First-principles data

Q: What does r2SCAN+rVV10 give for tetragonal (P42/nmc) HfO2 with Y on 6.25% of the cation sites and compensating vacancies on 1.56% of the O sites (clamped to the polar phase's (001) plane at -1% biaxial strain, in its own lowest orientation, one quasi-random Hf30Y2O63 cell)?
A: The effective coordination number of Y is 7.7, the average length of bonds to Y is 2.306 angstrom, the effective coordination number of Hf is 6.6, the average length of bonds to Hf is 2.134 angstrom, the effective coordination number of O is 3.4 and the average length of bonds to O is 2.142 angstrom.

Q: What does r2SCAN+rVV10 give for tetragonal (P42/nmc) ZrO2 with Y on 12.5% of the cation sites and compensating vacancies on 3.12% of the O sites, with the dopants clustered on neighbouring sites (fully relaxed Zr<sub>28</sub>Y<sub>4</sub>O<sub>62</sub> supercell)?
A: The effective coordination number of Y is 7.6, the average length of bonds to Y is 2.318 angstrom, the effective coordination number of Zr is 6.8, the average length of bonds to Zr is 2.158 angstrom, the effective coordination number of O is 3.5 and the average length of bonds to O is 2.173 angstrom.